[DFT (r2SCAN)] magnesium orthovanadate (Mg3V2O8) [No. 64]: mean force-constant self-term for Mg = 160 N/m, mean force-constant self-term for V = 784 N/m, mean force-constant self-term for O = 254 N/m